First-principles data

- Bi2Mo2O7 (Cc): r2SCAN+U calculated bandgap 0.75 eV